monoclinic Sc2Pd2BiSb in Pm | r2SCAN | mean electron mass 0.72 electron masses
orthorhombic LiYbSb in Pnma | r2SCAN | plasma frequency 0.89 eV | rms Fermi velocity 1.92 ×10⁵ m/s | resistivity times mean free path 145 ×10⁻¹⁶ Ω m² | lowest plasma frequency 0.72 eV | highest plasma frequency 1.04 eV | resistivity times mean free path along best axis 119 ×10⁻¹⁶ Ω m²
trigonal Li2CeAs2 in P-3m1 | r2SCAN | mean Bader basin volume (Li) 3.9 Å³ | mean Bader basin volume (Ce) 20.5 Å³ | mean Bader basin volume (As) 39.7 Å³
rhombohedral GdScO3 in R-3 | r2SCAN | energy above hull 73 meV/atom | cohesive energy 7.04 eV/atom | density 6.22 g/cm³ [observed: GdScO3 (perovskite, Pnma): density 6.638 g/cm³ (from unit-cell volume)]
triclinic ordered Hf0.875Ti0.125O2 in P1 | r2SCAN | electron mass (at 31° from the normal to the ac plane) 11 m_e | electron mass (at 26° from a) 26 m_e
rhombohedral Y3Rh7Pt2 in R-3m | r2SCAN | absorption of a small sphere in water (400 to 700 nm) 13 μm²/μm³ | absorption of a small sphere in water (700 to 1350 nm) 3.3 μm²/μm³
tetragonal La2ScPt3Ga4 in P-4m2 | r2SCAN | states at the Fermi level 0.60 per eV per atom
tetragonal Cs2UTe4 in I4/mmm | r²SCAN+rVV10 | band centre from the Fermi level (filled shells, Te 5s) -10.28 eV | electrons per atom (filled shells, Te 5p) 4.4 | band centre from the Fermi level (filled shells, Te 5p) -1.72 eV